Calculated properties

Task: estimate the DFT (r2SCAN) result for Fe₄Co₅ [I4/mmm, tetragonal] (remark: 62% if the elements aren't told apart).
Answer: fraction of the Wulff shape covered by the predominant {hkl} family 33 %

Task: estimate the DFT (r2SCAN) result for the (11-20) facet of WC-type ZrSe.
Answer: surface energy 1.5 J/m²

Task: estimate the r2SCAN with spin-orbit coupling result for Be2SnSiAs4 [I-4].
Answer: energy separation between the valence-band maximum and the split-off band in r2SCAN 0.312 eV, VBM spin splitting (r2SCAN) 0.000 meV, linear-in-k spin-splitting parameter of the valence band edge from r²SCAN 0.06 eV Å, r2SCAN Rashba fraction of the VBM spin texture 0.00 % and r2SCAN spin splitting at the conduction band minimum 0.000 meV

Q: What does r2SCAN+U give for LaGd₁₅Cu₁₆O₄₈ [R32, rhombohedral]?
A: The cell volume per atom is 11 Å³/atom.

Task: estimate the hybrid DFT (HSE06) result for Ba₂Cu₂S₃ [C2/m, monoclinic].
Answer: calculated E_gap 1.6 eV

Task: estimate the DFT (r2SCAN) result for Hf₂Ge [P-62m, hexagonal].
Answer: cell volume per atom 19 Å³/atom

Task: estimate the DFT (r2SCAN) result for a neutral Th vacancy in Th2Rh2Hg [P4/mbm].
Answer: net magnetic moment of the vacancy supercell relative to the pristine supercell 0.00 Bohr magnetons

Task: estimate the hybrid DFT (HSE06) result for La₁₅YGa₁₆O₄₈ [R32, rhombohedral].
Answer: magnetic moment per atom 0.0 μ_B/atom

Task: estimate the DFT (PBEsol) result for the (211) facet of ScNi [Pm-3m, cubic] (nonmagnetic calculation).
Answer: vacuum work function 3.3 eV

Task: estimate the RPBE result for the (10-10) facet of Zr₂InN MAX phase.
Answer: RPBE molecular adsorption energy of N₂ -0.37 eV

Task: estimate the the single-layer tool (HSE06, on r2SCAN+rVV10's structure) result for tetradymite-type Sb2Te2Se [R-3m].
Answer: band gap Eg of an isolated single layer at the HSE06 level 1.03 eV

Task: estimate the r2SCAN+U result for LiFeO₂ [P4₁2₁2, tetragonal].
Answer: magnetic moment per atom 0.0 μ_B/atom

Q: What does DFT (r2SCAN) give for the point defect V_Sb[0] in Pd₄InSb [Pnma, orthorhombic] (in the antimony-rich limit)?
A: The E_form is 2.0 eV.

Task: estimate the DFT (r2SCAN) result for the (010) facet of HfNb₂Mo [Immm, orthorhombic].
Answer: surface energy 2.3 J/m²

Q: What does r2SCAN+rVV10 give for α-HfW₂O₈?
A: The density is 5.85 g/cm³, the signed distance to the hull of all other phases (positive above) is 81 meV/atom and the cohesive energy per atom is 6.88 eV atom⁻¹.

Task: estimate the DFT (r2SCAN) result for Sc₄As₃S [R-3m, rhombohedral].
Answer: modulus of rigidity 65 GPa and Young's modulus 158 GPa